## zinc telluride (ZnTe), copper at the zinc position, net spin 1 μB at charge 0 and 0 μB at charge -1
DD-r²SCAN results
remark: such values missed their lab check
vertical emission energy for radiative electron capture at charge state 0: 2.05 eV
vertical optical transition energy for electron ionization at q = -1: 2.23 eV
classical (Franck-Condon) emission energy for radiative hole capture at charge -1: 0.26 eV
E$_{abs}$ for hole photoemission to the valence band from q = 0 (vertical): 0.44 eV

## Cl loss from SiHCl$_3$* to give SiHCl$_2$* and Cl* on the Si-terminated (112) facet of tetragonal-phase MoSi$_2$ already carrying 14.5 F adatoms per nm², 1.24 nm² cell
harmonic transition-state theory on rev-vdW-DF2 results
remark: this method missed its lab check on clean surfaces' barriers; the surface itself rearranges; the layer has a lower arrangement that the search missed; the layer rearranges into a higher form than its reference, and a lower one may exist; may include a further rebuilding of the surface
log10 k$_{fwd}$ (s⁻¹) at 200 °C: -21.9
log10 k$_{fwd}$ (s⁻¹) at 300 °C: -16.0
log10 k$_{fwd}$ (s⁻¹) at 400 °C: -11.8

## clean Mo(110) surface after addition of 1.2 N/nm², recoil ejection of N from the surface, kick along the outward normal to the N atom, which has 4 N-Mo bonds to the surface and is outermost, 0.84 nm² cell at 0 K, one trajectory after a recoil of 6.955 eV
r²SCAN molecular dynamics results
F$_{restoring}$ on N at t = 5.74 fs: 5.46 eV/Å
F$_{restoring}$ on N at t = 13.21 fs: 4.43 eV/Å
F$_{restoring}$ on N at t = 25.07 fs: 1.38 eV/Å
F$_{restoring}$ on N at t = 41.5 fs: 0.50 eV/Å
F$_{restoring}$ on N at t = 61.15 fs: 0.20 eV/Å

## amorphous In-Ga-Zn oxide (In:Ga:Zn = 2:1:3), O atom (bonded to 1 In and 3 Zn; to 1 In and 2 Zn without the defect; 3.65 Å from the defect) at interstitial H (charge -1; as a hydroxyl; nearest metals Zn at 2.5 Å, In at 2.5 Å, Zn at 2.5 Å, Zn at 2.6 Å and In at 2.7 Å)
r2SCAN meta-GGA results
remark: such values missed their lab check; a learned potential made the glass; it may ionize in a larger cell; metals trap two of the electrons, and in HSE06 such forms are almost never as stable as charge +1
nuclear quadrupole coupling constant C_Q of ¹⁷O: -3.05 MHz
asymmetry η$_Q$ of the quadrupole coupling tensor: 0.46

## monoclinic ZrO2 (space group P21/c), Cl on O's site next to Y on Zr's site, charge -1, spin 1/2, on the O site with 3 Zr at a mean 2.09 Å, about C1 symmetry, nucleus: Y with 6 O at 2.16 to 2.35 Å and 1 Cl at 2.67 Å, part of the defect, 3.65 Å from the atom with the most spin
DD-PBE0 on HSE06 geometries results
Voronoi spin population of the atom: 0.002 electrons

## a-HfO$_2$ with OH coverage of 6.7 nm⁻², O atom (bonded to S, and to Hf of the surface) of intact adsorbed SO2, coverage 0.84 per nm²
r²SCAN ΔSCF on r²SCAN+rVV10 geometries results
remark: not checked against measurements; one small patch, and a learned potential made the glass
O 1s core-level shift (CLS) from the line of O bound to S in gas-phase SO$_2$: -4.22 eV
O 1s CLS in the initial-state approximation, relative to O bonded to S in isolated SO$_2$ molecules: -2.30 eV
core-hole screening part of the O 1s CLS relative to O bonded to S in an isolated SO$_2$ molecule: -1.92 eV

## 10-cation-layer free-standing (010) slab of C2/m θ-Al$_2$O$_3$, indexed on a 11.8 × 2.9 × 5.6 Å cell, with 3 H2O taken up on each face per 64 Å² cell
one-shot HSE06 on r²SCAN+rVV10 orbitals and geometries results
remark: not checked against measurements
energy with respect to the bulk α phase (corundum, R$\bar{3}$c) and gas-phase H$_2$O at 0 K: 144.9 meV per cation
polymorph energy difference, parent bulk minus α (corundum, R$\bar{3}$c): 45.1 meV per cation

## aluminum nitride (AlN), germanium–zinc complex (Ge$_\text{Al}$–Zn$_\text{Al}$), charge +1, spin 1/2, about C1 symmetry, nucleus: Ge with 4 N at 1.83 to 1.88 Å, part of the defect, 3.76 Å from the atom with the most spin
HSE06 hybrid DFT results
⁷³Ge quadrupolar coupling constant: 13.4 MHz
asymmetry of the EFG tensor: 0.84
Voronoi spin population of the atom: -0.001 electrons

## amorphous In-Ga mixed oxide with a molar In-to-Ga ratio of 3:1, In atom (bonded to 5 O; 3.46 Å from the defect) at an O vacancy holding one H (charge +1; as H on metal; the missing O was bonded to 4 In; nearest metals In at 2.2 Å, In at 2.4 Å, In at 2.6 Å, In at 2.7 Å and Ga at 2.9 Å)
LAK on r²SCAN geometries results
remark: such values missed their lab check, which had only other elements; a learned potential made the glass
¹¹⁵In quadrupolar coupling constant C_Q: -133 MHz

## amorphous In-Ga-Zn oxide (In:Ga:Zn = 1:3:6), O atom (bonded to 1 In, 1 Ga and 2 Zn at 1.99 to 2.11 Å), defect-free, quenched sample 6
LAK on r²SCAN geometries results
remark: such values missed their lab check; a learned potential made the glass
nuclear quadrupole coupling constant C_Q of ¹⁷O: 2.48 MHz

## amorphous Ga-Zn mixed oxide with a molar Ga-to-Zn ratio of 5:1, O atom (bonded to 3 Ga; 3.71 Å from the defect) at interstitial H (charge -1; as H on metal; nearest metals Ga at 1.6 Å, Ga at 2.3 Å, Ga at 2.8 Å, Ga at 2.9 Å and Zn at 3.0 Å)
r2SCAN meta-GGA results
remark: such values missed their lab check; a learned potential made the glass; usually not the lowest form at this charge
nuclear quadrupole coupling constant C_Q of ¹⁷O: 6.13 MHz
asymmetry η$_Q$ of the quadrupole coupling tensor: 0.54

## bare (111) face of Cu$_2$O, C atom (in C2H5Zn; bonded to 3 H and C, and to Cu of the surface) of reacted ZnEt2 (split into C2H5Zn (on Cu and O) and C2H5O (with O from the slab, with no bond to the surface)), coverage 0.81 per nm²
r²SCAN ΔSCF on r²SCAN+rVV10 geometries results
remark: not checked against measurements; another termination may be more stable; the surface is metastable, as it has a lower form; includes a rearrangement of the slab; other products may be lower
carbon 1s binding-energy shift relative to gas-phase Zn(C2H5)2 C bonded to 3 H and C: -0.12 eV
initial-state part of the C 1s shift (relative to C bonded to 3 H and C in gaseous ZnEt2): 2.16 eV
screening part of the C 1s XPS binding-energy shift relative to C bonded to 3 H and one C in gas-phase DEZ: -2.28 eV

## C vacancy (V_C) near the SiO$_2$/4H-SiC(1$\bar{1}$00) interface, 2.0 Å into the 4H-SiC from interface 1, at a site bonded to 4 Si
HSE06 hybrid DFT results
remark: one site in one model; a metastable level; this method missed its lab check
0/-1 trap level above the valence band edge of 4H-SiC: 2.90 eV
E$_C$ − ε(0/-1) of 4H-SiC: 0.24 eV
thermodynamic charge-state transition energy (0/-1) measured from the valence band top of amorphous SiO$_2$: 5.05 eV
trap depth below the conduction band of amorphous SiO$_2$, 0/-1 transition: 2.43 eV
-1/-2 trap level above the valence band edge of 4H-SiC: 2.88 eV
E$_C$ − ε(-1/-2) of 4H-SiC: 0.25 eV

## β-Ga$_2$O$_3$(010) hydroxylated to 5.8 terminal OH and 5.8 bridging OH per nm², etch step *Ga + *OH + HCl(g) + H2O(g) → *Ga-Cl + H2O(g) + H2O(g) (HCl turning OH into H2O, with H2O as the proton's relay), 1.37 nm² cell
rev-vdW-DF2//r²SCAN+rVV10 results
remark: not checked against measurements
co-adsorption energy of the two reactant molecules (negative if bound): -1.12 eV
reaction energy ΔE$_r$ (free reactants → free products): -0.02 eV
E(separated products) − E(separated reactants) at the best site found: -0.56 eV
E(adsorbed products) − E(separated reactants): -1.84 eV

## (101)-oriented alpha-cristobalite SiO$_2$ with 4.9 Q3 Si-OH surface sites per nm², band of the symmetric C-H stretch of CH3 bonded to N (6 modes per cell) at the reacting site before the step O-Mo(NMe2)3* → O-MoH(NMe2)2* + MeN=CH2 (earlier: Mo(NMe2)4 binds at O-H and loses NMe2 as HNMe2), 1.6 nm² cell
DFT (PBEsol) results
remark: not checked against measurements; rough, from few k-points
absolute IR intensity A per cell (E ∥ surface, both directions summed): 370 km/mol

## MgSe$_8$Zn$_7$ (space group F$\bar{4}$3m, #216), arsenic at the magnesium position, an ordered alloy
HSE06 hybrid DFT results
shortest As–Se separation, defect charge +2: 2.48 angstrom
As dopant offset from the lattice site at q = +2: 0.00 angstrom
shortest As–Se separation, defect charge +1: 2.53 angstrom
As dopant offset from the lattice site at q = +1: 0.06 angstrom
shortest As–Se separation, defect charge 0: 2.57 angstrom
As dopant offset from the lattice site at q = 0: 0.76 angstrom

## metal-ferroelectric-metal stack of (001)-oriented Pca2_1 Hf$_{0.5}$Zr$_{0.5}$O$_2$ and Ni(001) electrodes at zero bias, 4 cation planes thick, ordered alloy, fcc Ni strained to fit the film, abrupt single-domain model, polarization counted from cubic fluorite, planes counted from the interface that the polarization points away from
r²SCAN+rVV10 results
remark: not checked against measurements
local density of states at the Fermi energy in cation plane 1: 0.036 per eV per cation
local density of states at the Fermi energy in cation plane 2: 0.0025 per eV per cation
local density of states at the Fermi energy in cation plane 3: 0.0045 per eV per cation
local density of states at the Fermi energy in cation plane 4: 0.072 per eV per cation

## hexagonal lanthana (space group P$\bar{3}$m1, #164), yttrium–yttrium complex (Y$_\text{La}$–Y$_\text{La}$), charge +1, spin 1/2, about Cs symmetry, nucleus: La with 7 O at 2.31 to 3.07 Å, 3.07 Å from the atom with the most spin, mean of 2 alike
HSE06 hybrid DFT results
remark: the isotropic part lacks core polarization
principal ¹³⁹La hyperfine coupling of smallest magnitude: 2.03 MHz
intermediate-magnitude principal value of the ¹³⁹La hyperfine tensor: -8.67 MHz
eigenvalue of the ¹³⁹La hyperfine interaction tensor with the largest absolute value: -8.91 MHz

## gaseous Cu(allyl), name: (allyl)copper
G0W0@ωB97X-D3(BJ)//ωB97X-D3(BJ) results
remark: not checked against measurements
E$_B$ of occupied level 7 (numbered from the HOMO, degenerate levels grouped): 14.2 eV
E$_B$ of occupied level 8 (numbered from the HOMO, degenerate levels grouped): 15.4 eV
E$_B$ of occupied level 9 (numbered from the HOMO, degenerate levels grouped): 18.0 eV
E$_B$ of occupied level 10 (numbered from the HOMO, degenerate levels grouped): 21.1 eV
E$_B$ of occupied level 11 (numbered from the HOMO, degenerate levels grouped): 24.3 eV

## AlSc (space group Pm$\bar{3}$m, #221), chromium diffusion by exchange with a vacancy, on Sc's site, paired with a vacancy of Sc
r2SCAN meta-GGA results
remark: not checked against measurements
solute–vacancy binding enthalpy at 0 K (positive when the pair is bound): 0.08 eV

## amorphous In-Ga mixed oxide with a molar In-to-Ga ratio of 1:1, In atom (bonded to 5 O; 3.90 Å from the defect) at an O vacancy with one H 2.6 Å away (charge -1; as H on metal; the missing O was bonded to 2 In and 1 Ga; the metals nearest to the vacant site are Ga at 1.6 Å, In at 1.9 Å, In at 2.0 Å, Ga at 3.6 Å and In at 3.7 Å)
r2SCAN meta-GGA results
remark: such values missed their lab check, which had only other elements; a learned potential made the glass; metals trap two of the electrons, and in HSE06 such forms are almost never as stable as charge +1
¹¹⁵In quadrupolar coupling constant C_Q: -157 MHz
asymmetry η$_Q$ of the quadrupole coupling tensor: 0.85

## amorphous In-Ga oxide (In:Ga = 1:5), Ga atom (bonded to 4 O; 3.86 Å from the defect) at interstitial H (charge -1; as H on metal; nearest metals Ga at 1.6 Å, In at 2.1 Å, Ga at 3.0 Å, Ga at 3.0 Å and Ga at 3.3 Å)
r2SCAN meta-GGA results
remark: not checked against measurements; a learned potential made the glass; usually not the lowest form at this charge; without the cell's charged background, about 0.2 eV higher per unit of positive charge; with the core hole its sign may differ
initial-state Ga 1s binding energy relative to the average for gallium in the defect-free film: -0.03 eV
initial-state chemical shift of the Ga 1s XPS binding energy from the same atom's defect-free value: -0.05 eV

## zirconium monocarbide (ZrC) (space group Fm$\bar{3}$m, #225), gold impurity atoms dissolved, rich limits set by the pure elements or spontaneous vacancies, ignoring other compounds
PBEsol on r²SCAN geometries results
remark: the same calculation in r2SCAN missed its lab check
Zr-rich equilibrium activation enthalpy of diffusion via V_C, with its most stable site as the zero of energy: 3.22 eV
equilibrium activation energy Q for diffusion via C vacancies in the C-rich limit, measured from its lowest-energy site: 4.19 eV

## amorphous In-Ga mixed oxide with a molar In-to-Ga ratio of 1:2, O atom (bonded to 1 In and 2 Ga at 1.88 to 2.08 Å), defect-free, quenched sample 3
LAK on r²SCAN geometries results
remark: such values missed their lab check; a learned potential made the glass
nuclear quadrupole coupling constant C_Q of ¹⁷O: 4.44 MHz